At the r2SCAN meta-GGA level, the (130) surface of PrAsO [Imm2] shows a specific surface energy of 0.8 J m-2.

At the r²SCAN+rVV10 level, a (221)-oriented monoclinic HgCu2GeTe3Se surface [Cm] shows a specific surface energy of 0.5 J m-2.